First-principles data

PET-OMat-S (machine-learned potential) gives CuPt<sub>4</sub>Zn<sub>3</sub> (space group I4/mmm, no. 139) a volume of 14.4 Å³ per atom.